{"compound": "Cl on O's site in amorphous InGaZnO4 (cooled at 3 K/ps)", "system": "at an O site originally bonded to Ga at 1.84 Å, In at 2.06 Å, In at 2.12 Å", "method": "HISS", "remark": "a learned potential made the glass; not checked against measurements; one site in one model; the ion has left its site, so it's more like an interstitial near a neutral vacancy; includes a lasting rearrangement of the glass", "transition level ε(+1/−1) measured down from the CBM [eV]": -0.41}